First-principles data

the gas-phase protolysis Ti(CH3)Cl3 + CH3CH(CH3)OH → Ti(CH3CH(CH3)O)(CH3)Cl2 + HCl by PBE0-D3(BJ)//ωB97X-D3(BJ) (remark: the same calculation in ωB97M-V missed its lab check on activation energies) => activation enthalpy at 298 K (from separated reactants, singlet path) 3.6 kJ/mol
dissociation of adsorbed Mo(CH$_2$CHCH$_2$)$_4$ into adsorbed Mo(CH$_2$CHCH$_2$)$_3$(CH$_2$CHCH) and H on H-precovered Mo(110) (11.4 H atoms per nm²), periodic surface cell of 1.75 square nanometres by r²SCAN+rVV10//rev-vdW-DF2 (remark: the same calculation in rev-vdW-DF2 missed its lab check on clean surfaces' barriers; any barrier to entering the layer is left out) => energy of the transition state relative to the gas-phase reactant -1.67 eV
Ta solute at the Σ5(310)[001] STGB in bcc W, solute coverage of one atom per 0.79 nm² by r2SCAN meta-GGA (remark: only its sign was checked against measurements) => Rice-Wang change in the work of separation per solute atom (negative if embrittling) (solute at its most stable site on either fracture surface) -0.24 eV, change in the work of separation per area (solute at its most stable site on either fracture surface) -0.05 J/m²
clean InN(0001) 2x2, In adatom model, reaction N2H4(g) → N2H3* + H* (dissociative adsorption; N2H3 goes to the In rest atom and H to the In adatom) at an adatom and the nearest rest atom (bare In and bare In), 1.30 nm² simulation cell by rev-vdW-DF2//r²SCAN+rVV10 (remark: not checked against measurements; a structure isn't fully relaxed; its electronic state is in doubt; the surface has already gained unpaired spins) => adsorption energy before reaction (negative if bound) -1.51 eV
diffusion of the interstitial O along the coincidence interface of tetragonal MoSi2(110) with Ru(0001), surface cell ratio 7:19, misorientation 4.2°, Ru strain ε1 = 1.6%, ε2 = 1.3% by DFT (PBEsol) (remark: the same calculation in r2SCAN missed its lab check; an idealized interface) => segregation energy from the same defect in bulk MoSi2 (negative if bound) -1.50 eV
low-cristobalite SiO$_2$(101) (single-silanol coverage: 4.9 nm⁻²), gain peak (mostly the symmetric C-H stretch of CH3 bonded to C) in the infrared difference spectrum (after less before, reacting groups only, field normal to the surface, 20 cm-1 line width) of the step O-SiMe3* + [AlMe2(OiPr)]2 → O-Al2Me3(OiPr)2* + SiMe4 (earlier: SiMe3(NMe2) binds at O-H and loses NMe2 as HNMe2), slab model with a cell area of 1.6 nm² by r²SCAN+rVV10 (remark: not checked against measurements; the product may have lower forms) => infrared intensity gained (per cell, as that of one line of the same height) 16 km/mol
HfO$_2$ + 12.5 at.% Al (cation basis), orthorhombic Pbca, antipolar, with 3.12% of O sites empty to balance the dopant charge, polar-phase (111) in-plane lattice, ε$_∥$ = +2%, this phase in its lowest-energy epitaxial orientation, single quasirandom Hf$_{28}$Al$_4$O$_{62}$ supercell by r²SCAN+rVV10 => volume per cation site 33.07 Å³, mean in-plane stress (positive if tensile) 6.0 GPa
bare GaAs(110), band of the antisymmetric C-H stretch of CH3 bonded to N (the higher in wavenumber of 2 such; 2 modes per cell) at the reacting site after the step SiMe3(NMe2) → SiMe3* + NMe2*, slab model with a cell area of 1.4 nm² by DFT (PBEsol) (remark: not checked against measurements; the product may have lower forms; rough, from few k-points) => infrared intensity (per cell, summed over both in-plane directions) 46 km/mol
zb-Al$_{0.75}$Sc$_{0.25}$N:Mg,Si with Mg on 4.17% and Si on 4.17% of cation sites, cell and ions relaxed to zero stress, single Al$_{32}$Sc$_{12}$Si$_2$Mg$_2$N$_{48}$ SQS cell by HSE06 on r²SCAN+rVV10 geometries (remark: this method missed its lab check) => theoretical band gap (counting any defect levels) 3.71 eV
wet-etch step in which H$_3$PO$_4$ in water breaks the Ge-O bond of the GeO cluster model Ge(OH)-OGeOH, extra explicit waters: 3, etchant: 1 M, mechanism: associative by ωB97M-V/C-PCM//B3LYP-D4 (remark: this method missed its lab check; no saddle was found, so a constrained structure stands in for it) => Gibbs energy of the first transition state relative to the separated reactants (Ge-O forms, 25 °C) 10.0 kJ/mol, Gibbs energy of the third transition state relative to the separated reactants (Ge-O forms and Ge-O breaks, 25 °C) -4.4 kJ/mol
3-atom Pd cluster on CH$_3$-terminated Si(111), with one CH$_3$ per top-layer Si atom, most stable structure located, not reacted with the substrate by rev-vdW-DF2 (remark: the same calculation in r2SCAN+rVV10 missed its lab check; may include a change of the surface itself; an atom lies within the surface; includes the cost of raising sunken adatoms to the surface; includes a change of depth between the clusters; rests on an intact structure that is metastable against reacting with the surface) => energy to detach one atom as an isolated adatom -4.17 eV
one CH$_4$ molecule on free-standing monolayer h-BN with a ten-atom, two-ring pore whose 8 edge atoms are each terminated by one H, the relaxed defect's two sides differ, and one is called the upper, in its physisorption well on the upper side on the way in by r²SCAN+rVV10 => theoretical gap between the filled and empty levels at Γ (in a periodic sheet of 94 atoms) 4.91 eV
Ru atom dissolved interstitially in amorphous La$_2$Hf$_2$O$_7$, charge state +1, averaged over the lowest-energy site in each cell by r2SCAN meta-GGA (remark: a learned potential made the glass) => Bader charge of Ru 0.65 e, net spin moment 1 μB
otherwise adsorbate-free GaP(110), reaction H* + H* → H2(g) (recombinative desorption) at two bonded surface atoms (Ga-H and P-H), computational cell spanning 1.25 nm^2 by RPBE//r²SCAN+rVV10 (remark: r2SCAN+rVV10 missed its lab check on barriers; a higher saddle may lie on the way; a state may be no true minimum) => reverse barrier (from the adsorbed products) 1.38 eV
cubic AsB (space group F$\bar{4}$3m, no. 216), migration of the silicon interstitial, path: the lowest for long-range travel, charge 0 by HSE06 hybrid DFT (remark: a rival form or path lies close; not checked against measurements) => migration volume (positive if pressure raises the barrier) -1.9 Å³, slope of the migration barrier with tensile biaxial strain in the (001) plane (minimum over orientations) -25 meV/%, slope of the migration barrier with tensile biaxial strain in the (001) plane (maximum over orientations) 130 meV/%, slope of the migration barrier with tensile strain under uniaxial stress along [110] (minimum over orientations) -115 meV/%, slope of the migration barrier with tensile strain under uniaxial stress along [110] (maximum over orientations) 92 meV/%
Al4Sb3As (space group P-43m), Ca on Al's site, an ordered alloy by HSE06 hybrid DFT (remark: not checked against measurements) => highest stable charge 0.00 e, lowest stable charge -1 e